Simulation summary

transition-state theory on r²SCAN+rVV10 run on a single Ti adatom on Au(100) (remark: this method missed its lab check on barriers; the adatom is metastable, as it's lower once it enters or rearranges the surface; functionals disagree on its spin) finished: rate per path of hopping in the easiest direction (25 °C) = 3.3e-06 s⁻¹, rate per path of hopping in the easiest direction (100 °C) = 0.015 s⁻¹, rate per path of hopping in the easiest direction (250 °C) = 220 s⁻¹, rate per path of hopping in the easiest direction (400 °C) = 44000 s⁻¹
transition-state theory on RPBE with PBEsol's prefactor run on lone Co ad-atom on Ir(110) (remark: the same calculation in r2SCAN+rVV10 missed its lab check on barriers) finished: rate per path of hopping in the easiest direction (25 °C) = 710 s⁻¹, rate per path of hopping in the easiest direction (100 °C) = 57000 s⁻¹, rate per path of hopping in the easiest direction (250 °C) = 8.4e+06 s⁻¹, rate per path of hopping in the easiest direction (400 °C) = 1.3e+08 s⁻¹
transition-state theory on r²SCAN+rVV10 run on lone Au adatom on 3% biaxially compressed Al(111) (remark: not checked against measurements; only a scale, as the barrier is under 3 kT) finished: rate per path of hopping in the easiest direction (250 °C) = 8.2e+10 s⁻¹, rate per path of hopping in the easiest direction (400 °C) = 1.5e+11 s⁻¹
transition-state theory on r²SCAN+rVV10 run on single Bi adatom on H/Ru(0001) (θ_H = 1 ML in fcc hollows) (remark: this method missed its lab check on barriers; the prefactor is assumed, and may be tenfold off) finished: rate per path of hopping in the easiest direction (25 °C) = 8.1e-05 s⁻¹, rate per path of hopping in the easiest direction (100 °C) = 0.25 s⁻¹, rate per path of hopping in the easiest direction (250 °C) = 2600 s⁻¹, rate per path of hopping in the easiest direction (400 °C) = 470000 s⁻¹
transition-state theory on RPBE with PBEsol's prefactor run on a single P adatom on Ti(0001) (remark: the same calculation in r2SCAN+rVV10 missed its lab check on barriers; only a scale, as the barrier is under 3 kT) finished: rate per path of hopping in the easiest direction (250 °C) = 6.1e+11 s⁻¹, rate per path of hopping in the easiest direction (400 °C) = 1.1e+12 s⁻¹
transition-state theory on PBEsol with r²SCAN+rVV10's prefactor run on a single Cl adatom on bare Si(100), with buckled dimers (p(2×2)) (remark: the same calculation in r2SCAN+rVV10 missed its lab check on barriers) finished: rate per path of hopping in the easiest direction (25 °C) = 6.8e-08 s⁻¹, rate per path of hopping in the easiest direction (100 °C) = 0.00062 s⁻¹, rate per path of hopping in the easiest direction (250 °C) = 20 s⁻¹, rate per path of hopping in the easiest direction (400 °C) = 6500 s⁻¹
transition-state theory on r²SCAN+rVV10 run on lone In ad-atom on Pt(111) (remark: this method missed its lab check on barriers; the program warned about an electronic state; only a scale, as the barrier is under 3 kT) finished: rate per path of hopping in the easiest direction (250 °C) = 1.3e+11 s⁻¹, rate per path of hopping in the easiest direction (400 °C) = 2.2e+11 s⁻¹
transition-state theory on rev-vdW-DF2 run on isolated Hf adatom on TiN(111) with O adsorbed at full coverage on the would-be N sites of the next layer (remark: the same calculation in r2SCAN+rVV10 missed its lab check on barriers; an idealized termination; the prefactor is assumed, and may be tenfold off) finished: rate per path of hopping in the easiest direction (25 °C) = 1.4e-07 s⁻¹, rate per path of hopping in the easiest direction (100 °C) = 0.0015 s⁻¹, rate per path of hopping in the easiest direction (250 °C) = 68 s⁻¹, rate per path of hopping in the easiest direction (400 °C) = 28000 s⁻¹
transition-state theory on PBEsol run on lone Al adatom on 1.5% biaxially compressed Rh(111) (remark: not checked against measurements) finished: rate per path of hopping in the easiest direction (25 °C) = 3.4e+09 s⁻¹, rate per path of hopping in the easiest direction (100 °C) = 1.4e+10 s⁻¹, rate per path of hopping in the easiest direction (250 °C) = 7e+10 s⁻¹, rate per path of hopping in the easiest direction (400 °C) = 1.7e+11 s⁻¹
transition-state theory on r²SCAN+rVV10 run on a single Co adatom on Cu(100) with Ir in a quarter of its top layer (remark: not checked against measurements; the adatom is partly embedded, or the surface buckles under it; the added element's arrangement is assumed) finished: rate per path of hopping in the easiest direction (25 °C) = 6300 s⁻¹, rate per path of hopping in the easiest direction (100 °C) = 370000 s⁻¹, rate per path of hopping in the easiest direction (250 °C) = 3.9e+07 s⁻¹, rate per path of hopping in the easiest direction (400 °C) = 5.2e+08 s⁻¹
transition-state theory on r²SCAN+rVV10 with RPBE's prefactor run on lone Ge ad-atom on Ni(100) (remark: this method missed its lab check on barriers) finished: rate per path of hopping in the easiest direction (25 °C) = 0.31 s⁻¹, rate per path of hopping in the easiest direction (100 °C) = 130 s⁻¹, rate per path of hopping in the easiest direction (250 °C) = 130000 s⁻¹, rate per path of hopping in the easiest direction (400 °C) = 5.8e+06 s⁻¹
transition-state theory on r²SCAN+rVV10 run on isolated Ru adatom on Ag(111) under 1.5% biaxial tensile strain (remark: not checked against measurements; only a scale, as the barrier is under 3 kT) finished: rate per path of hopping in the easiest direction (25 °C) = 3.1e+11 s⁻¹, rate per path of hopping in the easiest direction (100 °C) = 4.4e+11 s⁻¹, rate per path of hopping in the easiest direction (250 °C) = 6.4e+11 s⁻¹, rate per path of hopping in the easiest direction (400 °C) = 8e+11 s⁻¹